Calculated properties

crystal, symmetry, system, method, remark, result
gaseous LuOCl, -, name: chlorooxolutetium, binary-encounter-Bethe (BEB) theory on G0W0 levels//ωB97X-D3(BJ), not checked against measurements, Maxwellian electron-impact ionization rate coefficient at T_e = 2 eV 4e-16 m³/s; Maxwellian electron-impact ionization rate coefficient at T_e = 3 eV 3e-15 m³/s; Maxwellian electron-impact ionization rate coefficient at T_e = 5 eV 1.7e-14 m³/s; Maxwellian electron-impact ionization rate coefficient at T_e = 10 eV 8e-14 m³/s
BAs, F-43m, "Ge_As substitutional defect at a 90° Shockley partial with B core, Burgers vector 1/6⟨112⟩, line along ⟨110⟩, glide plane (111), core structure: glide set, with the double-period reconstruction, one defect per 13.5 Å of line", HSE06 on r2SCAN geometries, "the same calculation in r2SCAN missed its lab check in Si; includes the potential of a charged line, which depends on the cell", binding energy to the dislocation (positive = attractive) at a Fermi level 0.13 eV above the VBM 0.04 eV; binding energy to the dislocation (positive = attractive) at a Fermi level 0.98 eV above the VBM -0.10 eV
cubic diamond (C), -, "niobium on a lattice site (NbC), charge 0, spin 1/2, about D2d symmetry, nucleus: C with 4 C at 1.54 to 1.56 Å, 2.96 Å from the atom with the most spin, mean of 4 alike", HSE, -, A_iso(¹³C) -1.58 MHz; axial component b of the carbon-13 hyperfine tensor (A∥ = a + 2b) 0.55 MHz; atomic spin population (Voronoi partitioning) -0.001 electrons; net p-electron spin within the atom's projector augmented-wave sphere -0.001 electrons
amorphous phase of In-Ga-Zn-O with 1:4:1 cation stoichiometry, -, "Ga atom (bonded to 5 O and 1 H; to 6 O without the defect; 1.93 Å from the defect) at an O vacancy holding one H (charge -1; as H on metal; the missing O was bonded to 1 In and 3 Ga; nearest metals Ga at 1.8 Å, Ga at 2.0 Å, In at 2.5 Å, Ga at 2.5 Å and Ga at 3.1 Å)", HSE06 on r2SCAN geometries, "such values missed their lab check; a learned potential made the glass; metals trap two of the electrons, and in HSE06 such forms are almost never as stable as charge +1", ⁷¹Ga C_Q -9.7 MHz
amorphous In-Ga-Zn oxide (In:Ga:Zn = 2:3:1), -, "O atom (bonded to 2 In, 1 Ga and 1 Zn; 3.00 Å from the defect) at interstitial H (charge -1; as H on metal; nearest metals Ga at 1.9 Å, In at 1.9 Å, Ga at 3.0 Å, Ga at 3.2 Å and Ga at 3.3 Å)", r²SCAN, "not checked against measurements; a learned potential made the glass; usually not the lowest form at this charge; without the cell's charged background, about 0.2 eV higher per unit of positive charge; with the core hole its sign may differ", "initial-state contribution to the O 1s binding energy shift from the average over O atoms in the defect-free film -0.04 eV; initial-state contribution to the O 1s binding energy shift, referenced to the same atom with no defect present -0.21 eV"
2H-WSe2, P63/mmc, "Re on W's site next to a vacancy of Se, 2H polytype, at the measured lattice, charge +1, atom: Re with 5 Se at 2.47 to 2.51 Å and 2 W at 3.07 Å, part of the defect", r2SCAN ΔSCF, "such values missed their lab check, which had only other elements; the frozen core may make Re's shifts too large", initial-state contribution to the Re 4f core-level shift relative to substitutional Re on the W site in charge state +1 -0.07 eV
AlN, -, "ruthenium replacing aluminum (RuAl), charge -2, spin 3/2, about C3v symmetry, nucleus: Al with 4 N at 1.87 to 1.91 Å, 5.26 Å from the atom with the most spin, mean of 6 alike", PBEsol on HSE06 geometries, -, aluminum-27 nuclear quadrupole coupling eQV_zz/h 2.20 MHz; atomic spin population (Voronoi partitioning) 0.002 electrons
baddeleyite-type HfO2, -, "aluminum replacing hafnium next to aluminum replacing hafnium (AlHf–AlHf), charge -1, spin 1/2, about C1 symmetry, nucleus: Hf with 7 O at 2.09 to 2.24 Å, 3.38 Å from the atom with the most spin", r2SCAN on HSE06 geometries, this charge is never the stable one; the isotropic part lacks core polarization, isotropic component of the ¹⁷⁷Hf hyperfine tensor -5.37 MHz; dipolar ¹⁷⁷Hf hyperfine coupling constant T (A∥ = a_iso + 2T) -0.23 MHz
amorphous In-Zn oxide (In:Zn = 2:1), -, "Zn atom (bonded to 4 O; 3.99 Å from the defect) at an O vacancy holding one H (charge -1; as H on metal; the missing O was bonded to 4 In; nearest metals In at 2.0 Å, In at 2.2 Å, In at 2.3 Å, In at 2.6 Å and Zn at 3.5 Å)", HSE06 on r2SCAN geometries, "such values missed their lab check; a learned potential made the glass; it may ionize in a larger cell; metals trap two of the electrons, and in HSE06 such forms are almost never as stable as charge +1", zinc-67 quadrupolar coupling C_Q 14.9 MHz
diamond-cubic Ge, Fd-3m, "S on Ge's site next to a vacancy of Ge, at the measured lattice, charge +1, spin 1/2, about Cs symmetry, nucleus: Ge with 3 Ge at 2.46 to 2.48 Å, with the most spin", r2SCAN on HSE06 geometries, "probably depends on the cell's size; sensitive to the k-mesh; rough, as it's sensitive to the k-mesh; the isotropic part lacks core polarization", isotropic ⁷³Ge hyperfine constant -157 MHz; anisotropic ⁷³Ge hyperfine coupling constant b (A∥ = a + 2b) -13.8 MHz
atomic I adsorbed on Al-terminated θ-CuAl2(001) precovered with 15.7 Al per nm², -, A = 1.46 nm², rev-vdW-DF2, this method missed its lab check on clean surfaces, adsorption energy (negative values indicate binding) -2.80 eV; adsorption energy penalty vs. the clean surface (positive = weaker binding) 0.05 eV
"dried amorphous SiO2, with strained, exposed Si and 1.4 free OH per nm²", -, "C atom (bonded to 2 H, N and C; one of 4 alike) of intact adsorbed Zr(NEtMe)4, coverage 0.69 per nm²", PBEsol ΔSCF on r2SCAN+rVV10 geometries, "its lab check passed, but had no case like this; one small patch, and a learned potential made the glass; the surface is metastable, as it has a lower form; at best metastable, as a reacted form is lower", "C 1s binding energy (referenced to the vacuum level of the adsorbate-free surface, calibrated to one measured line) 291.19 eV"
amorphous phase of In-Ga-Zn-O with 2:1:3 cation stoichiometry, -, "In atom (bonded to 5 O; to 6 O without the defect; 2.49 Å from the defect) at an O vacancy with one H 3.7 Å away (charge +1; as H on metal; the missing O was bonded to 3 In and 2 Zn; the metals nearest to the vacant site are Zn at 2.2 Å, In at 2.2 Å, In at 2.3 Å, In at 2.5 Å and Zn at 2.5 Å)", LAK on r2SCAN geometries, "such values missed their lab check, which had only other elements; a learned potential made the glass", nuclear quadrupole interaction constant C_Q(¹¹⁵In) -221 MHz
the reaction Hf(NH3)F3* → Hf(NH2)F3* + H* on Hf/N-terminated HfN(100), -, -, RPBE//rev-vdW-DF2, "the barrier may be too low, as DFT didn't follow the whole path", transition-state energy relative to the adsorbed reactant 0.14 eV
α-Al2O3, R-3c, "Hf on Al's site next to Hf on Al's site, in its lowest form at each charge", r²SCAN, the spin is unsure; not checked against measurements, E(0/−) - E_VBM 6.21 eV; pressure coefficient of ε(0/-1) − E_V 13 meV/GPa; pressure coefficient of the depth of the (0/-1) charge transition level below the conduction band edge 37 meV/GPa
in-diffusion of F at Ru/Si-terminated CsCl-structured RuSi(110), -, "the most weakly bound atom of an adsorbed layer of 5.5 F atoms/nm² (4 per cell), with the others left on the surface, from its most stable site on the surface to that 2.15 to 4.3 Å deep", RPBE + harmonic transition-state theory on rescaled rev-vdW-DF2 geometries and vibrations, "not checked against measurements; metastable, as a structure with another adatom moved lies lower; a lower route may have been missed; a lower minimum on the outer side makes the barrier from there higher; the saddle leads to a state with a displaced host atom; the saddle leads to a state with another adatom moved", "log₁₀ k (T = 200 °C, k in s⁻¹) -39.2; log₁₀ k (T = 300 °C, k in s⁻¹) -30.3; log₁₀ k (T = 400 °C, k in s⁻¹) -24.0"
NO adsorbate on Si-terminated CoSi2(111) bearing 5.4 N atoms nm⁻², -, A = 1.12 nm², rev-vdW-DF2, "the surface itself rearranges; the layer rearranges into a higher form than its reference, and a lower one may exist; the layer has a lower arrangement that the search missed; may include a further rebuilding of the surface; the layer is metastable", net charge of the adsorbed species by Bader analysis -2.14 e; work function shift upon adsorption 0.01 eV; wavenumber of the stiffest harmonic adsorbate mode 796 cm^-1
single-layer MoS2, -, "one impact of a neutral 25 eV Cl atom, normal impact, aim point at in-plane distances of 1.44 and 1.89 Å from two outermost-layer S atoms, sample at 0 K, depths referenced to the topmost host atom, negative outward", r2SCAN molecular dynamics, "the total energy wasn't well conserved; one trajectory, not a mean", "E_kin,proj(t = 29.9 fs) 9.98 eV; E_kin,proj(t = 39.3 fs) 6.39 eV; E_kin,proj(t = 182.4 fs) 2.16 eV; E_kin,proj(t = 322 fs) 0.27 eV; E_kin,proj(t = 489.9 fs) 0.05 eV; E_kin,proj(t = 700.2 fs) 0.24 eV"
hydroxylated hexagonal La2O3(0001) (10.0 OH/nm²), -, "O atom (in C8H20N2OTa; bonded to H and Ta; accepting an H bond from O) of the adsorbed product of the step O-Ta(NtBu)(NEt2)2* + H2O → O-Ta(NtBu)(NEt2)(OH)* + HNEt2 (earlier: Ta(NtBu)(NEt2)3 binds at O-H and loses NEt2 as HNEt2), coverage = 0.83/nm2", r2SCAN on r2SCAN+rVV10 geometries, "one of several forms of this termination; the surface is metastable, as it has a lower form; the product may have lower forms", net Bader charge of the oxygen atom in the ground state -1.29 e
rutile GeO2, P42/mnm, "interstitial Sn, in the lowest form on its migration path", HSE, not checked against measurements, Ω_rel for q = +4 with E_F at the valence-band maximum 31.3 Å3; relaxation volume in charge state +4 with the Fermi level at the conduction band minimum 65.1 Å3
W, Im-3m, "ordered alloy with Rh on 1 of 16 W sites, neutral W15Rh cell of symmetry Pm-3m, in tension along [100], other stresses relaxed", r²SCAN, -, interatomic distance for the most elongated W–W neighbor pair under 0% tensile strain 3.180 angstrom; interatomic distance for the most elongated W–W neighbor pair under 1% tensile strain 3.213 angstrom; interatomic distance for the most elongated W–W neighbor pair under 2.5% tensile strain 3.264 angstrom; interatomic distance for the most elongated W–W neighbor pair under 5% tensile strain 3.349 angstrom; interatomic distance for the most elongated W–W neighbor pair under 7.5% tensile strain 3.435 angstrom; interatomic distance for the most elongated W–W neighbor pair under 10% tensile strain 3.529 angstrom
3C-SiC, -, "carbon on the silicon site next to interstitial hydrogen (C_Si–H_i), 3C polytype, charge 0, spin 1/2, about C3v symmetry, nucleus: C with 3 C at 1.57 Å and 1 H at 1.65 Å, part of the defect and with the most spin", PBEsol on HSE06 geometries, -, A_iso(¹³C) 39.6 MHz; axial component b of the carbon-13 hyperfine tensor (A∥ = a + 2b) 31.3 MHz; atomic spin population (Voronoi partitioning) 0.269 electrons
amorphous In-Zn oxide (In:Zn = 1:3), -, "O atom (bonded to 4 Zn; 2.88 Å from the defect) at interstitial H (charge -1; as H on metal; nearest metals Zn at 1.7 Å, In at 1.9 Å, Zn at 2.2 Å, In at 2.5 Å and Zn at 2.9 Å)", r²SCAN, "not checked against measurements; a learned potential made the glass; usually not the lowest form at this charge; without the cell's charged background, about 0.2 eV higher per unit of positive charge; with the core hole its sign may differ", "initial-state contribution to the O 1s binding energy shift from the average over O atoms in the defect-free film -0.28 eV; initial-state contribution to the O 1s binding energy shift, referenced to the same atom with no defect present -0.14 eV"
one adsorbed Ge atom on an Rh(100) substrate, -, -, r2SCAN+rVV10, the program warned about an electronic state, energy change on exchange with a surface atom 0.987 eV